When tetragonal Ta4FeGe (tantalum iron germanide) (P4/mcc, No. 124) is calculated with DFT-r2SCAN, the net moment is 0.00 μB/atom.
When monoclinic Y3C (yttrium carbide) (C2/m, No. 12) is calculated with rev-vdW-DF2, the net moment is 0.00 μB/atom.
We ran DFT-r2SCAN on monoclinic Co4Rh intermetallic (P21/m, No. 11) and found that its net moment is 1.64 μB/atom.
When tetragonal Bi2BrO4Tb (P4/mmm, No. 123) is calculated with DFT-r2SCAN (remark: 4f moments left out), the net moment is 0.00 μB/atom.